At the r2SCAN meta-GGA level, AlAuZr in P-6m2 shows a formation energy of -0.69 eV/atom.
According to HSEsol, As2Mg2Sr in I4/mmm has a computed band gap of 0.87 eV.
At the HSE06+D3 level, thallium(I) chloride (TlCl) in R-3m shows a magnetic moment of 0.00 μB/atom.
At the r2SCAN meta-GGA level, cubic perovskite F3HgRb shows a magnetic moment of 0.00 μB/atom.
At the r2SCAN meta-GGA level, C2Li2MgO6 in R-3 shows a formation energy of -2.09 eV/atom.
According to r2SCAN+rVV10, Hg3Pb7S10 in C2/m has a computed band gap of 1.23 eV.
According to DFT (PBE), Cs5PdRbTe2 in I-4m2 has a magnetic moment of 0.00 μB/atom.
According to HSE06 hybrid DFT, BMgO10P3 in C2 has a formation energy of -2.35 eV/atom.
At the DFT (PBE) level, F6IRb in R-3 shows a density of 3.49 g/cm³, an energy above competing phases of -93 meV/atom and a cohesive energy of 3.08 eV/atom.
At the r2SCAN meta-GGA level, BaNaSb in P4/nmm shows a formation energy of -1.05 eV/atom.
According to r2SCAN meta-GGA, BrK3MnO3 in P6_3/m has a volume of 21.6 Å³/atom.
At the DFT (PBE) level, C3Hf2Nb3Te4 in P3m1 shows a density of 7.85 g/cm³, an energy above competing phases of 55 meV/atom, a cohesive energy of 6.23 eV/atom and a states at Fermi level of 0.24 per eV per atom.